First-principles data

- Sn8GeSi7 (P-4): GGA-PBEsol theoretical E_LUMO − E_HOMO 0.049 eV
- In6P2As3Sb (P1): HSE theoretical E_LUMO − E_HOMO 0.115 eV
- SnGe14Si (R3m), neutral Cu interstitial, 48-atom cell: HSE theoretical E_LUMO − E_HOMO 0.000 eV
- Sn2Pb2SeTe3 (R-3m, #166): HISS+SOC theoretical E_LUMO − E_HOMO 0.121 eV
- HgKC2N2I (Cmcm, #63), neutral I-on-Hg antisite, 28-atom cell: GGA-PBEsol theoretical E_LUMO − E_HOMO 0.000 eV
- KCrC4H4O10 (C2/m), neutral F interstitial, 40-atom cell: r2SCAN+rVV10 theoretical E_LUMO − E_HOMO 0.688 eV
- Sn6GeSi5 (P3m1, #156), neutral interstitial F atom, 36-atom cell: r²SCAN theoretical E_LUMO − E_HOMO 0.000 eV
- Hg3ZnSeTe3 (Pmm2): r2SCAN-L theoretical E_LUMO − E_HOMO 0.000 eV
- In3N2P (P1, #1), O atom occupying a N lattice site (site 3 of 4), 1 in 8: optB86b-vdW theoretical E_LUMO − E_HOMO 0.000 eV
- RuY3I3 (P21/m, #11): HSE theoretical E_LUMO − E_HOMO 0.162 eV
- V3MgO4F4 (Pm, #6), neutral missing O atom (site 1 of 4), 24-atom cell: GGA-PBEsol theoretical E_LUMO − E_HOMO 0.000 eV
- GaIn2N3 (P-4m2, #115), Sn atom occupying an In lattice site (site 3 of 3), 1 in 16: BEEF-vdW theoretical E_LUMO − E_HOMO 0.000 eV
- lonsdaleite Si, substitutional Cu, 1 in 72: vdW-DF-C09 theoretical E_LUMO − E_HOMO 0.000 eV
- K5PdO2Br (P4/mmm), Sr substituting for K (10-fold site), 1 in 20: HSE theoretical E_LUMO − E_HOMO 0.000 eV
- Al3GaInSb5 (Imm2, #44), neutral Sb self-interstitial, 50-atom cell: LDA theoretical E_LUMO − E_HOMO 0.000 eV
- Hg5Cd2Te7 (I-4m2, #119): TM theoretical E_LUMO − E_HOMO 0.000 eV
- ScSbO4 (P21/c, #14), neutral missing Sb atom, 24-atom cell: TASK theoretical E_LUMO − E_HOMO 0.995 eV
- chalcopyrite MgGeP2, As atom occupying a Mg lattice site, 1 in 8: r2SCAN+rVV10 theoretical E_LUMO − E_HOMO 0.000 eV
- LaCu4In (F-43m), Y substituting for La, 25% Y: SCAN (remark: doubtful: the cell isn't fully relaxed) theoretical E_LUMO − E_HOMO 0.000 eV
- Bi8Zn3La4 (Fmm2, #42), neutral La self-interstitial, 30-atom cell: HSE theoretical E_LUMO − E_HOMO 0.000 eV
- Ti2ZrCaO7 (C2, #5), N atom occupying an O lattice site (site 3 of 4), 1 in 21: r2SCAN+D3(BJ)-ATM theoretical E_LUMO − E_HOMO 1.348 eV
- Ag2BaGeSe4 (I222, #23), As atom occupying a Se lattice site, 1 in 16: LDA theoretical E_LUMO − E_HOMO 0.000 eV
- UBa2Na2O2S4 (P-1, #2), P atom occupying an O lattice site, 1 in 6: DD-r2SCANH theoretical E_LUMO − E_HOMO 1.907 eV, total magnetization of the cell 1 μB, highest spin moment of any atom 0.908 μB
- SnSr2O4 (P42/ncm, #138), P atom occupying an O lattice site (site 1 of 3), 1 in 16: DSH theoretical E_LUMO − E_HOMO 1.898 eV, total magnetization of the cell 1 μB, highest spin moment of any atom 0.530 μB